{"compound": "KSr2SbO", "space_group": "P4/mmm", "method": "PBEsol on HSE06 bands+SOC", "isotropic average of the electron mobility at T = 300 K [cm2/V·s]": 130.8, "basal-plane component of the electron mobility tensor at 300 K [cm2/V·s]": 64.17, "c-axis electron mobility at 300 K [cm2/V·s]": 264.0, "directionally averaged hole mobility at 300 K [cm2/V·s]": 83.57, "hole drift mobility μp (⊥ c, T = 300 K) [cm2/V·s]": 96.83, "μh,c (300 K) [cm2/V·s]": 57.05}
{"compound": "MgZnS2", "space_group": "P3m1", "method": "PBEsol on HSE06 bands+SOC", "isotropic average of the electron mobility at T = 300 K [cm2/V·s]": 283.7, "basal-plane component of the electron mobility tensor at 300 K [cm2/V·s]": 298.4, "c-axis electron mobility at 300 K [cm2/V·s]": 254.4, "average in-plane electron mobility at 300 K (strain plane) [cm2/V·s]": 298.4, "μe at 300 K (⊥ strained plane) [cm2/V·s]": 254.4, "directionally averaged hole mobility at 300 K [cm2/V·s]": 18.29}
{"compound": "Mg3ZnO4", "space_group": "I-42m", "method": "PBEsol on HSE06 bands+SOC", "isotropic average of the electron mobility at T = 300 K [cm2/V·s]": 173.8, "basal-plane component of the electron mobility tensor at 300 K [cm2/V·s]": 174.4, "c-axis electron mobility at 300 K [cm2/V·s]": 172.5}
{"compound": "ScSbO4", "space_group": "Cmmm", "system": "(010) in-plane biaxial strain of -2%", "method": "PBEsol on HSE06 bands+SOC", "isotropic average of the electron mobility at T = 300 K [cm2/V·s]": 179.6, "average in-plane electron mobility at 300 K (strain plane) [cm2/V·s]": 213.6, "μe at 300 K (⊥ strained plane) [cm2/V·s]": 111.8}
{"compound": "TiRuAl2", "space_group": "F-43m", "method": "PBEsol on HSE06 bands+SOC", "isotropic average of the electron mobility at T = 300 K [cm2/V·s]": 225.8, "average in-plane electron mobility at 300 K (strain plane) [cm2/V·s]": 225.8, "μe at 300 K (⊥ strained plane) [cm2/V·s]": 225.8, "directionally averaged hole mobility at 300 K [cm2/V·s]": 137.4, "average hole drift mobility in the plane of strain at 300 K [cm2/V·s]": 137.4, "300 K hole mobility in the direction normal to the strained plane [cm2/V·s]": 137.4}
{"compound": "CaGeS2", "space_group": "Pm", "method": "PBEsol on HSE06 bands+SOC", "isotropic average of the electron mobility at T = 300 K [cm2/V·s]": 147.5, "directionally averaged hole mobility at 300 K [cm2/V·s]": 217.9}
{"compound": "zinc silicon nitride", "space_group": "R-3m", "method": "PBEsol on HSE06 bands+SOC", "remark": "doubtful", "isotropic average of the electron mobility at T = 300 K [cm2/V·s]": 136.4, "basal-plane component of the electron mobility tensor at 300 K [cm2/V·s]": 132.9, "c-axis electron mobility at 300 K [cm2/V·s]": 143.4, "electron mobility μe in the loading direction at T = 300 K [cm2/V·s]": 132.9, "mean electron mobility transverse to the applied stress at 300 K [cm2/V·s]": 138.2}
{"compound": "AlPSiS", "space_group": "P3m1", "method": "PBEsol on HSE06 bands+SOC", "isotropic average of the electron mobility at T = 300 K [cm2/V·s]": 70.32, "basal-plane component of the electron mobility tensor at 300 K [cm2/V·s]": 64.12, "c-axis electron mobility at 300 K [cm2/V·s]": 82.73, "directionally averaged hole mobility at 300 K [cm2/V·s]": 69.64, "hole drift mobility μp (⊥ c, T = 300 K) [cm2/V·s]": 15.67, "μh,c (300 K) [cm2/V·s]": 177.6}
{"compound": "cubic boron nitride", "method": "PBEsol on HSE06 bands+SOC", "isotropic average of the electron mobility at T = 300 K [cm2/V·s]": 1241, "directionally averaged hole mobility at 300 K [cm2/V·s]": 367.9, "measured": "electron mobility 200 cm²/(V s) (cubic, 300 K), hole mobility 500 cm²/(V s) (cubic, 300 K, p-type, acceptor concentration 5e18 cm-3)"}
{"compound": "B3 beryllium selenide", "system": "(110) in-plane biaxial strain of +1.6%", "method": "PBEsol on HSE06 bands+SOC", "isotropic average of the electron mobility at T = 300 K [cm2/V·s]": 411.6, "average in-plane electron mobility at 300 K (strain plane) [cm2/V·s]": 429.8, "μe at 300 K (⊥ strained plane) [cm2/V·s]": 375.3, "directionally averaged hole mobility at 300 K [cm2/V·s]": 278.9, "average hole drift mobility in the plane of strain at 300 K [cm2/V·s]": 171.9, "300 K hole mobility in the direction normal to the strained plane [cm2/V·s]": 492.9}
{"compound": "Mg2ZnO3", "space_group": "Immm", "system": "+0.8% axial strain in the [001] direction", "method": "PBEsol on HSE06 bands+SOC", "isotropic average of the electron mobility at T = 300 K [cm2/V·s]": 234.2, "electron mobility μe in the loading direction at T = 300 K [cm2/V·s]": 242.1, "mean electron mobility transverse to the applied stress at 300 K [cm2/V·s]": 230.2}
{"compound": "GeSiO4", "space_group": "Cmmm", "system": "-2% biaxial strain in the (001) plane", "method": "PBEsol on HSE06 bands+SOC", "isotropic average of the electron mobility at T = 300 K [cm2/V·s]": 369.5, "average in-plane electron mobility at 300 K (strain plane) [cm2/V·s]": 322.9, "μe at 300 K (⊥ strained plane) [cm2/V·s]": 462.8}